Calculated properties

crystal & symmetry & case & theory & remark & result \\
\hline
InAs (100) [F$\bar{4}$3m]/MgGeAs$_{2}$ (001) [I$\bar{4}$2d] interface & - & - & r²SCAN+rVV10 with HSE06 band edges & not checked against measurements & valence offset (film less substrate) 0.21 eV \\
PtAu$_{14}$Zn & Amm2 & - & r²SCAN & - & field gradient Vzz (Pt) 6.76 ×10²¹ V/m²; field gradient's asymmetry (Pt) 0.08 \\
NiPd$_{2}$ & Immm & - & r²SCAN & - & resistivity times mean free path along worst axis 10.9 ×10⁻¹⁶ Ω m²; spin polarisation of current 32 % \\
HgIn2NpI6 & R3 & - & r²SCAN+U & - & field gradient Vzz (Hg) -0.48 ×10²¹ V/m²; field gradient's asymmetry (Hg) 0.00; quadrupole coupling size (Hg) 4.51 MHz; highest NQR line (Hg) 2.25 MHz \\
Lu$_{2}$OsPd & P4/mmm & - & r²SCAN & - & field gradient Vzz (Os) 13.5 ×10²¹ V/m²; field gradient's asymmetry (Os) 0.00 \\
Ba3CdTa2O9 & P-3m1 & Ba on Cd's site, in the growth that favours it most & r²SCAN with HSE06 band edges & - & formation energy with Fermi level in mid gap 1.51 eV \\
Hg$_{3}$FeO$_{2}$F$_{6}$ & R$\bar{3}$m & - & HSE & - & sizes of the largest moments within atomic spheres (Fe) 4.25 μB; sizes of the largest moments within atomic spheres (O) 0.76 μB \\
CsICl2 & R-3m & - & r²SCAN+rVV10 shifted to the HSE06 gap & - & Abbe number 20 \\
YIrB$_{4}$ & I4/mmm & iridium-193 Mössbauer spectra & r²SCAN & - & quadrupole splitting (Ir) 2.19 mm/s; field gradient Vzz (Ir) 14.2 ×10²¹ V/m²; field gradient's asymmetry (Ir) 0.11 \\
Ca$_{12}$AgZn$_{6}$ & Im$\bar{3}$ & - & r²SCAN & - & field gradient's asymmetry (Zn) 0.90; quadrupole coupling size (Zn) 9.28 MHz; highest NQR line (Zn) 2.50 MHz \\
Sr$_{3}$NiOs$_{2}$O$_{9}$ & P$\bar{3}$m1 & osmium-189 Mössbauer spectra & r²SCAN & - & isomer shift against a source of ¹⁸⁹Ir (Os) 0.02 mm/s; quadrupole coupling (Os) -0.74 mm/s; field gradient Vzz (Os) -1.04 ×10²¹ V/m²; field gradient's asymmetry (Os) 0.00 \\
KB3H8 & P21/m & holes & HSE06+SOC & - & highest power factor over relaxation time (300 K) 24 ×10¹⁰ W/(m K² s); highest power factor over relaxation time (600 K) 29 ×10¹⁰ W/(m K² s); highest power factor over relaxation time (900 K) 29 ×10¹⁰ W/(m K² s) \\
F-43m BN(111)B on R-3c CaCO3(0001) & - & - & r²SCAN+rVV10 with HSE06 band edges & - & valence offset (film less substrate) 1.32 eV; conduction offset (film less substrate) -0.02 eV \\
AuRhF$_{6}$ & C2/m & - & r²SCAN+rVV10 & - & field gradient Vzz (Au) 37.1 ×10²¹ V/m²; field gradient's asymmetry (Au) 0.87; quadrupole coupling size (Au) 490 MHz; highest NQR line (Au) 274 MHz \\
V$_{2}$Mn & I4/mmm & - & r²SCAN & The state that began with all its spins parallel has lost its moments, and lies 1.8 meV per spin above this order in r2SCAN, which is far less than parallel spins do in the model. So its spins don't follow the model, and none of these values can be relied on & Neel temperature 498 K \\
La$_{3}$Cu$_{2}$Au & P$\bar{3}$m1 & - & r²SCAN & - & field gradient Vzz (Au) 1.11 ×10²¹ V/m²; field gradient's asymmetry (Au) 0.00 \\
a-Co$_{82}$Ta$_{18}$ & - & - & r²SCAN & a learned potential made the glass; the density missed its lab check & Young's modulus 147.931 GPa; mean coordination by solid-angle shells 12.550; mean bond length by solid-angle shells 2.589 Å \\
VMnAl & P3m1 & - & r²SCAN & - & energy above hull 41 meV/atom \\
RbBr2F & P4/mmm & - & r²SCAN+rVV10 shifted to the HSE06 gap & - & efficiency of an ideal solar cell 0.5 μm thick by direct absorption 0.8 % \\
V$_{7}$Co & I4/mmm & - & r²SCAN & - & bulk over shear modulus 3.19 \\
Zr4CrZn3 & P4/mmm & - & r²SCAN+SOC & - & magnetic anisotropy constant 0.20 MJ/m³; magnetic anisotropy energy 0.18 meV per magnetic atom \\
Cu$_{3}$VTe$_{3}$S & R3m & - & HSE06+SOC & - & undoped Seebeck coefficient (600 K) 482 μV/K; undoped Seebeck coefficient (900 K) 352 μV/K \\
LaPtGa4 & Cmcm & - & r²SCAN & - & field gradient Vzz (Pt) 5.71 ×10²¹ V/m²; field gradient's asymmetry (Pt) 0.50 \\
Ni$_{5}$SnS & P4/mmm & - & r²SCAN & - & elastic constant (C66) 81.2 GPa \\
α-GaPO4 & P3121 & at 600 K & r²SCAN & - & lattice thermal conductivity within one 100 nm grain (a) 1.7 W/(m K); lattice thermal conductivity within one 100 nm grain (b) 1.7 W/(m K); lattice thermal conductivity within one 100 nm grain (c) 2.9 W/(m K) \\
Zn$_{2}$SnO$_{4}$ (101) [Imma] [spinel (111)]/Ca$_{2}$Pt$_{3}$O$_{8}$ (0001) [R$\bar{3}$m] interface & - & - & r²SCAN+rVV10 & - & work of separation 1.57 J/m²; interface dipole 0.91 eV \\
Eu$_{3}$Ag$_{2}$ & P4/mbm & - & r²SCAN+U & - & Curie Weiss temperature 107 K \\
Ca$_{4}$Zn$_{2}$N & I4$_{1}$/amd & - & r²SCAN & - & field gradient Vzz (N) -0.23 ×10²¹ V/m²; field gradient's asymmetry (N) 0.22; quadrupole coupling size (N) 0.112 MHz; highest NQR line (N) 0.090 MHz \\
Sm$_{3}$BiO$_{3}$ & C2/m & - & r²SCAN & - & energy above hull 18 meV/atom; formation energy with spin-orbit coupling -2.961 eV/atom \\
Sc$_{2}$CoGaSe & P4/nmm & - & r²SCAN+SOC & - & magnetic anisotropy constant -0.037 MJ/m³; magnetic anisotropy energy -0.021 meV per magnetic atom \\
SrYAl & Cmcm & - & r²SCAN & - & field gradient Vzz (Sr) -4.04 ×10²¹ V/m²; field gradient's asymmetry (Sr) 0.38; quadrupole coupling size (Sr) 29.8 MHz; highest NQR line (Sr) 4.91 MHz; field gradient Vzz (Y) 5.63 ×10²¹ V/m²; field gradient's asymmetry (Y) 0.21 \\
Cu$_{2}$MnSnTe$_{2}$Se$_{2}$ & C2 & - & r²SCAN+rVV10 & - & rms displacement at 298 K (Sn, a) 0.107 Å; rms displacement at 298 K (Sn, b) 0.112 Å; rms displacement at 298 K (Sn, c) 0.112 Å; rms displacement at 298 K (Te, a) 0.114 Å; rms displacement at 298 K (Te, b) 0.114 Å; rms displacement at 298 K (Te, c) 0.115 Å \\